First-principles data

Compound & Case & Theory & Remark & Result \\
\hline
gaseous CrI & name: chromium monoiodide & PBE0-D3(BJ)//ωB97X-D3(BJ) & not checked against measurements; a ground state's spin is unsure; probably a little low, as the bonds to iodine come out too short & vertical detachment energy (VDE) of the anion 1.48 eV \\
hydroxylated α-Al$_{2}$O$_{3}$ substrate, (0001) face, bridging OH site density 15.3 nm⁻² & reaction O-H* + Ir(acac)3 → O-Ir(acac)2* + Hacac (first ligand exchange), 1.37 nm² cell & ωB97M-V//r2SCAN+rVV10 & not checked against measurements & desorption energy of the gas-phase product 1.71 eV \\
aqueous C3H12N2²⁺ & singlet, protonated at amine N ×2; ligand, in any protonation state: 1,3-diaminopropane & ωB97M-V/SMD//B3LYP-D4 with 12 explicit outer waters & a structure keeps a stray imaginary mode & mean total outer-water charge ⟨Q$_{IAO}$⟩ 0.32 e \\
non-crystalline InGaZnO$_{4}$ & Zn atom (bonded to 4 O; 3.88 Å from the defect) (the higher in coupling of 2 such) at an O vacancy holding one H (charge -1; as H on metal; the missing O was bonded to 1 In and 3 Ga; nearest metals Ga at 2.0 Å, Ga at 2.2 Å, Ga at 2.5 Å, In at 2.5 Å and In at 2.9 Å) & HSE06 on r2SCAN geometries & such values missed their lab check; a learned potential made the glass; metals trap two of the electrons, and in HSE06 such forms are almost never as stable as charge +1 & ⁶⁷Zn NMR quadrupolar coupling parameter C_Q 48.9 MHz \\